At the TASK level, a near-interface P–H complex (P on the Si site) in HfSiO$_{4}$/Si(001) (3.2 Å into the Si from interface 1, the upper (001) face of Si against HfSiO4) (remark: one site in one model; one charge is only metastable; its depth differs with its charge; the same calculation in HSE06 missed its lab check) shows a defect level (+1/0) above E$_{V}$ of silicon of -0.47 eV.
At the ωB97M-V//r²SCAN+rVV10 level, the reaction O-H* + AlMe3 → O-AlMe2* + CH4 (first ligand exchange) on hydroxylated hexagonal La$_{2}$O$_{3}$(0001) surface with 10.0 OH/nm² (1.20 nm² cell) (remark: not checked against measurements; other bonds change too) shows a reaction energy with both reactants and products at infinite separation of -3.23 eV, a reaction energy excluding product desorption (separated reactants to adsorbed products) of -3.47 eV and an energy required to desorb the gaseous product of 0.23 eV.